Calculated properties

| Crystal | Symmetry | Case | Functional | Remark | Result |
|---|---|---|---|---|---|
| C$_{8}$H$_{8}$O$_{2}$ | P2$_{1}$/c, no. 14 | - | r2SCAN+rVV10 | - | energy above hull 169 meV/atom; cohesive energy 5.04 eV/atom; density 1.38 g/cm³ |
| Ca$_{2}$Mg$_{2}$GeSi | P4mm, no. 99 | aluminum substituting for magnesium | r2SCAN with HSE06 band edges | - | transition level above valence band (+1/0) 0.48 eV; transition level below conduction band (+1/0) 0.01 eV |
| germanium dioxide (GeO$_{2}$) | - | S$_{\mathrm{i}}$ migration, α-quartz, net charge 0 | RPA+ on r2SCAN's orbitals | this method missed its lab check | migration barrier (along [0 0 1]) 0.99 eV |
| SrCrF6 | C2/m | (010) surface, ending in 2 F over SrCrF2, from the bulk band edges | DFT-HSE06 | - | electron affinity 6.73 eV |
| Y$_{10}$RhAl$_{3}$ | P6$_{3}$/mmc, no. 194 | (10$\bar{1}$1) face, Y-terminated, with 2 Al beneath | DFT-r2SCAN | - | work function 3.16 eV |
| wurtzite ZnO | P63mc | Li on Zn's site next to Sn on Zn's site | DFT-r2SCAN | Li_Zn probably holds its hole too weakly here | binding energy (positive if they attract) (Li_Zn(-1) + Sn_Zn(+2) → Li_Zn–Sn_Zn(+1)) 1.04 eV |
| Mn3Ni5 | Cmmm | neutral Ni vacancy, site 4e at 0.25 0.25 0, Ni-rich | DFT-r2SCAN | - | change of net moment -0.7 μB |
| ZnCrF$_{6}$ | R$\bar{3}$, no. 148 | (01$\bar{1}$2) face, F-terminated, with 2 F beneath | r2SCAN+U | - | outer atoms move out from slab middle (F) 0.07 Å |
| Zn$_{2}$GeSiN$_{4}$ | P2$_{1}$, no. 4 | carbon substituting for nitrogen, 2a site (0.44, 0.87, 0.39), in equilibrium with the host's decomposition products | r2SCAN with HSE06 band edges | - | formation energy with Fermi level in mid gap 2.43 eV |
| ZrOS | P213 | interstitial Zr | DFT-HSE06 | - | transition level above valence band (+4/+3) 0.97 eV; transition level below conduction band (+4/+3) 2.57 eV; transition level above valence band (+3/+2) 1.74 eV; transition level below conduction band (+3/+2) 1.80 eV; transition level above valence band (+2/+1) 2.64 eV; transition level below conduction band (+2/+1) 0.90 eV |
| Zn4TeSe3 | R3m | Al on Zn's site, site 3a at 0 0 0 | DFT-HSE06 | - | transition level above valence band (+1/0) 1.50 eV; transition level below conduction band (+1/0) 0.02 eV |
| Ag2BiSbSe4 | Imma | self-trapped hole | DFT-r2SCAN | no self-trapped carrier was found | trapping energy 0.00 eV |
| ruthenium (Ru) | - | diffusion of the In$_{\mathrm{Ru}}$-V$_{\mathrm{Ru}}$ complex | DFT-r2SCAN | - | migration barrier (in all three dimensions) 2.58 eV; top of the highest hop in which the guest moves 0.92 eV; activation energy of diffusion 4.89 eV; vacancy formation energy 2.89 eV; solute-vacancy binding energy (positive if they attract) 0.57 eV |
| YAG (Y$_{3}$Al$_{5}$O$_{12}$) | Ia$\bar{3}$d, no. 230 | Zn$_{\mathrm{i}}$ migration, garnet, doubly positive | DFT-HSE06 | - | migration barrier (in all three dimensions) 0.83 eV |
| YIr$_{6}$Ge$_{3}$Si | P$\bar{6}$m2, no. 187 | (10$\bar{1}$0) face, terminated by 2 Ge, with Ir beneath and, on the other side, Ir-terminated, with 2 Ir beneath | DFT-r2SCAN | - | mean surface energy 2.08 J/m²; mean tensile surface stress averaged over directions 1.5 N/m |
| TeSe$_{2}$ | C2/m, no. 12 | - | r2SCAN+rVV10 | - | exfoliation energy 15.2 meV/Å²; exfoliation energy 101 meV/atom; exfoliation energy from a better stacking 19.1 meV/Å² |
| ilmenite-type magnesium titanate | - | magnesium self-interstitial, defect formation energy minimized over growth conditions | r2SCAN with HSE06 band edges | further charges may be stable | formation energy with Fermi level at valence band top (charge +2) -6.50 eV; formation energy with Fermi level at valence band top (charge +1) -2.25 eV; formation energy with Fermi level at valence band top (charge 0) 1.97 eV |
| YPtZn | Pnma | (210) surface, ending in Pt over Y | DFT-r2SCAN | - | work function 3.64 eV |
| AgVTeO$_{5}$ | P2$_{1}$/c, no. 14 | (011) face, AgO-terminated, with Te and O beneath, from the bulk band edges | DFT-r2SCAN | - | electron affinity 3.13 eV |
| Nd$_{3}$NiGaS$_{7}$ | P6$_{3}$, no. 173 | (10$\bar{1}$0) face, terminated by half a plane of Ni, with 2 S beneath, from the bulk band edges | DFT-r2SCAN | 4f levels left out | electron affinity 4.17 eV |
| K$_{3}$Ge(OH)S$_{3}$·H$_{2}$O | P$\bar{1}$, no. 2 | fluorine substituting for oxygen, Wyck. 2i, x/a = 0.4, y/b = 0.0, z/c = 0.29 | DFT-HSE06 | - | transition level above valence band (+1/-1) 2.57 eV; transition level below conduction band (+1/-1) 1.71 eV |
| Ca3MgO4 | Cmmm | Mg vacancy | r2SCAN with HSE06 band edges | - | unpaired electrons (charge -1) 1; unpaired electrons (charge -2) 0.00 |
| Ti(SeO$_{3}$)$_{2}$ | P2$_{1}$/c, no. 14 | chlorine substituting for oxygen, 4e position (0.1, 0.05, 0.75), grown under conditions most conducive to this defect | r2SCAN with HSE06 band edges | further charges may be stable | formation energy with Fermi level in mid gap 0.98 eV |
| chalcopyrite silver indium sulfide | - | indium on the silver site, defect formation energy minimized over growth conditions | r2SCAN with HSE06 band edges | further charges may be stable | formation energy with Fermi level in mid gap 0.33 eV |
| ScTeCl | Pmmn, no. 59 | - | DFT-HSE06 | - | calculated layer band gap 1.17 eV |
| Gd$_{3}$Nb$_{0.7}$Sb$_{0.3}$O$_{7}$ | Cmcm, no. 63 | disordered solid solution | DFT-r2SCAN | The cell didn't keep the structure that is given, since the atoms of one kind of site moved 0.22 Å together, so its values are those of a distorted form | mean lengths of the given structures bonds (Nb–O) 1.99 Å; mean lengths of the given structures bonds (Sb–O) 1.98 Å |
| LiSr2(CN2)Br3 | Fd-3m | Na on Sr's site, in the growth that favours it most | r2SCAN with HSE06 band edges | further charges may be stable | formation energy with Fermi level at valence band top (charge 0) 2.80 eV; formation energy with Fermi level at valence band top (charge -1) 4.08 eV |
| cubic hafnium(IV) nitride | I$\bar{4}$3d, no. 220 | nitrogen vacancy | r2SCAN with HSE06 band edges | further charges may be stable | transition level above valence band (+3/+2) 0.56 eV; transition level below conduction band (+3/+2) 1.39 eV; transition level above valence band (+2/+1) 0.89 eV; transition level below conduction band (+2/+1) 1.06 eV; transition level above valence band (+1/0) 1.94 eV; transition level below conduction band (+1/0) 0.00 eV |
| silver zinc phosphate (AgZnPO$_{4}$) | P2$_{1}$, no. 4 | lithium substituting for zinc, 2a site (0.48, 0.69, 0.17), in equilibrium with the host's decomposition products | r2SCAN with HSE06 band edges | further charges may be stable | formation energy with Fermi level in mid gap 0.56 eV |
| Sr$_{2}$Hf$_{3}$O$_{8}$ | C2/m, no. 12 | nitrogen substituting for oxygen, Wyck. 4i, x/a = 0.1, y/b = 0, z/c = 0.41 | r2SCAN with HSE06 band edges | - | transition level above valence band (0/-1) 2.11 eV; transition level below conduction band (0/-1) 3.84 eV |
| Cd5SeS4 | R3m | - | r2SCAN+rVV10 | - | energy of formation -0.77 eV/atom |
| BaPt$_{2}$S$_{3}$ | P4$_{1}$2$_{1}$2, no. 92 | chlorine substituting for sulfur, 8b position, fractional coordinates 0.17, 0.26, 0.75, optimal growth conditions for forming the defect | r2SCAN with HSE06 band edges | - | formation energy with Fermi level at valence band top (charge +1) 0.71 eV; formation energy with Fermi level at valence band top (charge -1) 3.81 eV |